DFT results

PBE predicts that tetragonal titanium dioxide (P42/nmc, tetragonal) (remark: without LO-TO splitting) has a highest Γ-point phonon frequency of 633 cm⁻¹. Experimentally, TiO2 (rutile, P42/mnm) has a highest zone-centre phonon of 826 cm⁻¹ (B2g, highest Raman-active mode). HSE06@PBE gives monoclinic zirconium tetraiodide (P2/c, monoclinic) a calculated VBM–CBM gap of 2.83 eV. r2SCAN predicts that orthorhombic V3Mn intermetallic (Cmmm, orthorhombic) (+1.2% [001] uniaxial strain) has a near-Fermi-level density of states (DOS, window half-width ≈ 0.2 eV) of 0.943 states/eV per atom. SCAN gives trigonal titanium tantalum tungsten nitride (Ti2TaWN4) (P3m1, trigonal) (remark: doubtful: it includes the strain energy of another functional's geometry) an E_f of -1.26 eV atom⁻¹.